Computed values

1. Zn2Pb2AsP2Sb [C2]: r²SCAN+rVV10 formation energy -0.03 eV per atom